{"compound": "Hf₅S₅Se₃Te₂", "space_group": "Cm", "method": "r²SCAN+D3(BJ)", "volume per atom [Å^3/atom]": 25.0}
{"compound": "NiSc₇Cl₁₂", "space_group": "R3̄", "system": "Zr substituting for Sc (next to 6 Cl), site fraction 1/14", "method": "GGA-PBEsol", "total spin magnetic moment of the cell [μB]": 2.995, "highest spin magnetic moment among all atomic sites [μB]": 0.993}
{"compound": "FeCoPt4Ni2", "space_group": "I4/mmm", "system": "(100) surface, 7.6 Å film", "method": "HSE06 hybrid DFT", "remark": "doubtful: it includes the strain energy of another functional's geometry", "specific surface energy [J/m2]": 1.97}
{"compound": "TaBiO₄", "space_group": "P1̄", "system": "Co substituting for Ta (site 1 of 2), site fraction 1/4", "method": "GGA-PBEsol", "total spin magnetic moment of the cell [μB]": 2, "highest spin magnetic moment among all atomic sites [μB]": 0.939}
{"compound": "Sc4SbS2", "space_group": "P21/m", "system": "Cl substituting for S, 1 in 8", "method": "GGA-PBEsol", "substitution energy [eV]": 1.50}
{"compound": "Ti₆Zr₂Si₇Ge", "space_group": "Cm", "system": "neutral Zr on the Ti site (site 3 of 5), 32-atom supercell", "method": "DFT-LDA", "D(E) averaged from about 0.4 eV below to about 0.4 eV above EF [states/eV per atom]": 0.396}
{"compound": "La₂RbCsO₄", "space_group": "P6̄m2", "system": "neutral Cs monovacancy, 32-atom supercell", "method": "GGA-PBEsol", "total spin magnetic moment of the cell [μB]": 0.997, "highest spin magnetic moment among all atomic sites [μB]": 0.060}
{"compound": "AgZrHfMg", "system": "slab model of the (110) surface, slab thickness of about 9 Å", "method": "HSE06 hybrid DFT", "vacuum work function [eV]": 3.78}